Computed values

Task: estimate the rev-vdW-DF2 result for the band of the O-H stretch of OH bonded to Hf (the 2nd highest in wavenumber of 3 such; one mode per cell) at the reacting site before the step Hf-O-H* + ZrCl4 → Hf-O-ZrCl3* + HCl (earlier: HfCl4 binds at O-H and loses Cl as HCl, then H2O replaces the grafted group's Cl with OH, releasing HCl (three times)) on OH-terminated α-cristobalite SiO2(101) with 4.9 single Si-OH groups per nm² (cell area 1.6 nm²).
Answer: average interatomic distance in the bonds that stretch 0.969 Å

Q: What does r²SCAN+rVV10 give for the band of the Ge-Si stretch of SiH3 bonded to Ge (2 modes per cell) at the reacting site after the step Si2H6(g) → SiH3* + SiH3* (at two bonded surface atoms (bare Ge and bare Ge)) on otherwise H-saturated Si(110) surface (cell area 1.3 nm²) (remark: the product may have lower forms)?
A: The average interatomic distance in the bonds that stretch is 2.394 Å and the Cartesian IFC between the bonded atoms in the bond direction is 7.9 eV/Å².

Task: estimate the rev-vdW-DF2 result for the band of the symmetric N-H stretch of weakly hydrogen-bonded NH2 bonded to Al (3 modes per cell) at the reacting site after the step N-H* + HfCl4 → N-HfCl3* + HCl on AlN(10-10), with one NH2 on each top Al and one H on each top N (0.9 nm² cell) (remark: the product may have lower forms).
Answer: average interatomic distance in the bonds that stretch 1.024 Å

Q: What does PBEsol give for the band of the antisymmetric C-F stretch of CF bonded to C and two F (mixed with the skeletal bend at C bonded to C and three F; the lower in wavenumber of 2 such; one mode per cell) at the reacting site after the step OH* + CF3COOH → O2CCF3* + H2O on HfO2(-111) (monoclinic, hydroxylated, terminal OH 2.3/nm², bridging OH 2.3/nm²) (cell area 1.3 nm²) (remark: the product may have lower forms)?
A: The average interatomic distance in the bonds that stretch is 1.351 Å.

Task: estimate the PBEsol result for the band of the Si-N stretch of NH2 bonded to Si (mixed with the motion of the slab's own bonds; 3 modes per cell) on β-Si3N4(10-10) (NH2: 4.5 nm⁻², NH: 4.5 nm⁻²) (cell area 1.3 nm²).
Answer: average interatomic distance in the bonds that stretch 1.738 Å

Task: estimate the PBEsol result for the band of the antisymmetric Si-H stretch of SiH3 bonded to Si (one mode per cell) at the reacting site after the step Si2H6(g) → Si2H5* + H* (at neighbouring atoms of two dimers in one row (bare Ge and bare Ge)) on clean Ge(001)-(2×1) surface (cell area 2.6 nm²) (remark: the product may have lower forms).
Answer: average interatomic distance in the bonds that stretch 1.500 Å

Task: estimate the HSE06-D3(BJ) result for the band of the Si-O stretch of O bonded to two Al and Si (mixed with the skeletal bend at Si bonded to three C and O; one mode per cell) at the reacting site after the step O-H* + SiMe3Cl → O-SiMe3* + HCl on α-Al2O3(0001) (hydroxylated, bridging OH: 15.3 nm⁻²) (cell area 1.4 nm²) (remark: the product may have lower forms).
Answer: average interatomic distance in the bonds that stretch 1.653 Å